SiO2/Si(001) stack, O atom (bonded to 2 Si at 1.62 Å with an angle of 132°; 3.2 Å from the defect's centre; 3.0 Å into the amorphous SiO2 from the interface) at a Si dangling bond (backed by three Si, a model of the Pb1 centre) with added CH3 (charge 0; 0.5 Å into the amorphous SiO2 from the interface) in a stack / HSE06 ΔSCF (remark: atoms' shifts narrowly missed their lab check; one small model of the interface) / XPS binding-energy shift of O 1s from the same atom's defect-free value: -0.02 eV